Simulation summary

rhombohedral Bi2Te3 [R-3m], interstitial Na | r2SCAN+rVV10 | Bader charge on Na for defect charge state q = +1 0.82 e
zircon-type ZrSiO₄, Na(Zr) | r²SCAN | Bader charge on Na for defect charge state q = +1 0.88 e | Bader charge on Na for defect charge state q = -1 0.88 e | Bader charge on Na for defect charge state q = -3 0.88 e